Calculated properties

Calculations on thermal ALD of TiSi on Si-terminated TiSi(210) (axes b < c < a) from TiCpCl3, then SiH4 (doses: 10 Pa for 2 s then 100 Pa for 10 s, with 5 s purges) with a mean-field microkinetic model on r²SCAN+rVV10//rev-vdW-DF2 (worse than guessing on published processes) (remark: this model missed its lab check; the model has no sink for the precursor's carbon, so any that stays limits growth; some by-products' volatility is assumed; no growth of TiSi, with solid SiC favoured; that may be false, as this functional puts deposition too far uphill) yield a net Si loading per cycle at T = 400 °C of 0.00 atoms/nm² and a net Ti loading per cycle at T = 400 °C of 0.00 atoms/nm². With HSE06, we obtain for an In dangling bond (backed by two P and one O) with Si in place of the In near the interface of Al2O3 on In-terminated InP(001) (0.4 Å into the InP from interface 1, the upper cation-terminated (001) face of InP against Al2O3) (remark: one site in one model; this method missed its lab check) an energy of the +1/0 transition level relative to the valence-band edge of InP of 0.84 eV. With HSE06 on r²SCAN geometries, we obtain for a Zn atom (bonded to 4 O; 3.77 Å from the defect) at an O vacancy holding one H (charge +1; as H on metal; the missing O was bonded to 5 Zn; nearest metals Zn at 2.1 Å, Zn at 2.1 Å, Zn at 2.4 Å, Zn at 2.4 Å and Zn at 2.8 Å) in amorphous oxide of Ga and Zn in the atomic ratio 1:5 (remark: such values missed their lab check; a learned potential made the glass) a ⁶⁷Zn quadrupolar coupling constant C_Q of -20.2 MHz. Calculations on Mo((CH3)3CN)(N(CH3)2) adsorbed on Mo/Si-terminated tetragonal MoSi2(110) with optB88-vdW//rev-vdW-DF2 (remark: the same calculation in rev-vdW-DF2 missed its lab check) yield a formation energy relative to Mo(s), CH4(g), NH3(g) and H2(g) of 2.95 eV. With PBEsol on HSE06 geometries, we obtain for interstitial H next to interstitial H in cubic Y2O3 [Ia-3] (charge -1, spin 1/2, about C3 symmetry, nucleus: Y with 6 O at 2.25 to 2.34 Å, 4.44 Å from the atom with the most spin, mean of 3 alike) (remark: this charge is never the stable one; the isotropic part lacks core polarization) an isotropic HFCC of ⁸⁹Y of -2.30 MHz and a ⁸⁹Y dipolar hyperfine coupling constant T (A∥ = A_iso + 2T) of -0.27 MHz. With r2SCAN, we obtain for vacancy-trapped fluorine in Hf [P6_3/mmc] (F next to 3 Hf) a lowest of the three local vibrational mode energies of F (host atoms fixed) of 18 meV, a second-lowest of the three local vibrational mode energies of F (host atoms fixed) of 39 meV and a vibrational quantum hν of F in a rigid host (stiffest of three modes) of 46 meV. Calculations on the reaction Hf(NMe2)3* + F* + Ga(NMe2)3(g) → Hf(NMe2)4* + GaF(NMe2)2(g) at a top Hf atom (originally bonded to 6 F) on HfF4 in amorphous form (1.39 nm² cell) with HSE06-D3(BJ)//r²SCAN+rVV10 (remark: not checked against measurements; a state may be metastable; one site of one small amorphous model) yield a ligand uptake energy (negative = exothermic) of 1.03 eV. Calculations on the N-As pair (N_{O}–As_{Ge}) in rutile GeO2 [P4_2/mnm] (charge +1, spin 1/2, about Cs symmetry, nucleus: O with 1 As at 1.85 Å and 2 Ge at 1.94 Å, 2.43 Å from the atom with the most spin) with r²SCAN on HSE06 geometries (remark: in a test radical the isotropic part was over 25% off the all-electron value) yield an a_iso(¹⁷O) of 5.15 MHz and an axial component of the ¹⁷O hyperfine tensor, (A∥ − A_iso)/2 of -1.88 MHz. Calculations on an O atom (bonded to 2 Ga and 1 Zn; 3.51 Å from the defect) at an O vacancy (charge +2; the missing O was bonded to 2 Ga and 1 Zn; nearest metals Zn at 2.2 Å, Ga at 2.7 Å, Ga at 3.3 Å, Ga at 3.5 Å and Zn at 3.5 Å) in amorphous oxide of Ga and Zn in the atomic ratio 2:1 with r2SCAN (remark: not checked against measurements; a learned potential made the glass; without the cell's charged background, about 0.2 eV higher per unit of positive charge; with the core hole its sign may differ) yield an initial-state chemical shift of the O 1s binding energy from its mean in the defect-free film of 0.56 eV and an initial-state ΔBE(O 1s) vs. the same atom without the defect of 0.28 eV. Calculations on N at the Σ11 (113)[1-10] symmetric tilt grain boundary in fcc Ag (one solute atom per 0.70 nm²) with r2SCAN (remark: not checked against measurements) yield an E_seg^FS (interstitial site in bulk Ag → most stable site on either fracture surface, negative = bound) of -0.50 eV. With r2SCAN, we obtain for Nb-doped In2O3 (Ia-3, 4.8×10²⁰ cm⁻³, 1.56% of In sites substituted) (periodic array of neutral dopants, site beside 6 O, at the undoped r2SCAN lattice, site symmetry 2, no spin-orbit coupling) (remark: not checked against measurements) a calculated band gap of the pristine host of 1.647 eV. With r2SCAN, we obtain for the Ni-Ga pair (Ni_{i}–Ga_{Si}) in c-Si (in its lowest form at each charge) a defect relaxation volume in charge state -1 at E_F = E_VBM of 6.0 Å³, a relaxation volume in charge state -1 with the Fermi level at the conduction band minimum of 8.9 Å³, a sensitivity of the defect formation energy to biaxial tensile strain in the (001) plane, charge state -1, electron chemical potential at the VBM of -46 meV/%, a dE_f/dε for uniaxial stress ∥ [110] (ε > 0 in tension, q = -1, E_F = E_VBM, min. over orientations) of -27 meV/% and a formation energy change per unit tensile strain under [110] uniaxial stress, highest value over orientations, q = -1, E_F at the valence band maximum of -16 meV/%. With rev-vdW-DF2, we obtain for (CH3)3CNH2 adsorbed on Mo(110) precovered with 3.6 N(CH3)2 per nm² (1.12 nm² cell) (remark: the layer rearranges into a higher form than its reference, and a lower one may exist) a d_min(N–Mo), adsorbate N to surface Mo of 2.38 Å, a maximum C–C bond distance in the adsorbate of 1.53 Å and a r(C–N) within the adsorbate of 1.50 Å. Calculations on a Sb-for-Cd substitution in CdMg3Te4 [P-43m] (an ordered alloy, in the growth that favours it most, with chemical potentials relative to the elements of 0 eV for Sb and -0.81 eV for Cd) with r²SCAN+rVV10 with HSE06 band edges (remark: not checked against measurements) yield a formation energy E_f of the defect with charge +2 for a Fermi level at the top of the valence band of -0.24 eV, a formation energy E_f of the defect with charge +1 for a Fermi level at the top of the valence band of -0.02 eV, a formation energy E_f of the defect with charge 0 for a Fermi level at the top of the valence band of 1.67 eV, a formation energy E_f of the defect with charge -1 for a Fermi level at the top of the valence band of 3.88 eV, a formation energy E_f of the defect with charge -2 for a Fermi level at the top of the valence band of 6.79 eV and a formation energy E_f of the defect with charge -3 for a Fermi level at the top of the valence band of 9.99 eV. Calculations on the gas-phase abstraction Cu(Me-amd) + O → Cu(CH3NC(CH2)NCH3) + OH (Me-amd: N,N'-dimethylacetamidinate) with ωB97X-D3(BJ) yield an internuclear separation of the reacting C–H bond in the first reactant of 1.10 Å, a MBO of the reacting C–H bond in reactant 1 of 0.94, a Hirshfeld atomic charge on copper in reactant 1 of 0.38 e and a q(C) at the reaction center of reactant 1 (Hirshfeld) of -0.11 e. Calculations on HfCp(NMe2)3 adsorbed on hydroxylated monoclinic ZrO2(-111), with 4.5 bridging OH per nm² (coverage 0.75 per nm², intact) with rev-vdW-DF2//r²SCAN+rVV10 (remark: not checked against measurements; partly dissociated, with a bond stretched by over 18%; at best metastable, as a reacted form is lower in r2SCAN+rVV10; a bond of the surface opens) yield an adsorption energy, defined as E(adsorbate/surface) − E(surface) − E(free adsorbate) of -1.28 eV.